Simulation summary

CoCu2Pd6 (space group Immm); MACE-MPA-0 (machine-learned potential); K$_0$ 152 GPa
akimotoite (MgSiO3) (space group R-3), Sb substituting for Mg, 1 in 14; DD-RSH-CAM (remark: doubtful); computed maximum bandgap in the neighbourhood of the Fermi energy 3.897 eV; vs experimental value: undoped MgSiO3 (enstatite, Pbca): band gap = 8.8 eV (300 K, normal-incidence specular reflectance)